DFT results

Formula	Space group	Case	Functional	Remark	Result
(001) SrPdSi surface	#198	13.0 Å film	LDA	-	density of electronic states g(E) within roughly 0.2 eV on either side of the Fermi level 0.514 states/eV per atom
GaAl6P7	#146	neutral Al vacancy (site 2 of 2), 28-atom cell	PBEsol	doubtful: the moment doesn't fit the electron count, so bands are partly filled on this k-mesh	net μ_spin per cell 1.669 μB; maximum spin magnetic moment on a single atom 0.212 μB
Ta4ZnGaC2	#187	Cd-for-Ga substitution, 1 in 4	PET-OMAD-S (machine-learned potential)	-	ΔE_sub 1.0 eV
Sr3HfV2O9	#164	-	LDA	-	density of electronic states g(E) within roughly 0.4 eV on either side of the Fermi level 0.300 states/eV per atom; maximum spin magnetic moment on a single atom 0.001 μB
FeRhCo2	I-4m2	(100) surface, 3.6 Å film	r2SCAN	-	mean NN distance 2.495 Å; slab thickness d between the centres of the outermost atoms 1.943 Å; min. internuclear distance 2.489 Å
MoNi5	#189	W-for-Mo substitution, 1 in 6	r2SCAN	-	ΔE_sub -0.1 eV
In3Se4	#166	P-for-Se substitution (3-fold site), 1 in 16	r2SCAN+D3(BJ)	-	density of electronic states g(E) within roughly 0.4 eV on either side of the Fermi level 0.130 states/eV per atom
(100) TiCu2 surface	#63	7.9 Å film	HISS	-	calculated band gap Eg 0.0 eV
Y3TaO7	#63	La-for-Y substitution (8-fold site), 1 in 12	MACE-MPA-0 (machine-learned potential)	-	ΔE_sub -0.3 eV
(11-20) HfZrPd4In2 surface	#187	8.9 Å film	HSE06	doubtful: it includes the strain energy of another functional's geometry	specific surface energy 1.5 J m⁻²
CaY3Ni8	#8	Zn-for-Ni substitution (site 3 of 4), 1 in 24	SCAN+rVV10	-	density of electronic states g(E) within roughly 0.4 eV on either side of the Fermi level 0.698 states/eV per atom
Ta3CSe3	#148	atomically thin sheet, 2 layers	rVV10	-	calculated band gap Eg 0.0 eV
(11-20) In4GaAs3Sb2 surface	#160	8.7 Å film	PBEsol	-	calculated direct band gap 0.760 eV
Pd6NiAu2Sn6	#156	In-for-Sn substitution (site 4 of 6), 1 in 18	LDA	doubtful: it includes the strain energy of another functional's geometry	ΔE_sub -0.1 eV
ErTiSi	#129	-	PBEsol	-	volume 20 Å3/atom
Ag5Cu4	#69	-	PBEsol	-	lowest Γ-point phonon frequency excluding acoustic modes (imaginary reported as negative) 49.81 1/cm
NaFeO6I	P312	(11-20) surface, 7.5 Å film	PBEsol+U	-	magnetic moment 0.4 μB per atom
PtTiNb2S8	#156	-	BEEF-vdW	-	density of electronic states g(E) within roughly 0.4 eV on either side of the Fermi level 0.394 states/eV per atom
ZrPtAl	#190	neutral Zr-on-Pt antisite defect (next to 6 Al and 3 Zr), 36-atom cell, from the pure elements	r2SCAN+SOC	doubtful: it includes the strain energy of another functional's geometry	formation enthalpy 4.2 eV
(010) Cu2In2Sb surface	#12	11.5 Å film	BEEF-vdW	-	work function φ 4.5 eV
Sr4As2Te	#141	-	LC-ωPBE	-	calculated maximum gap around the Fermi energy 6.120 eV; calculated electronic gap between occupied and empty levels 6.120 eV
InNbO3	-	atomically thin sheet	r2SCAN+rVV10	-	calculated maximum gap around the Fermi energy 2.642 eV; calculated electronic gap between occupied and empty levels 2.642 eV
MnCo	P-3m1	(10-10) surface, 10.6 Å film	PBEsol	doubtful	specific surface energy 3.1 J m⁻²
CoNi5Cu4	P4/mmm	-	HSE06	-	calculated band gap Eg 0.0 eV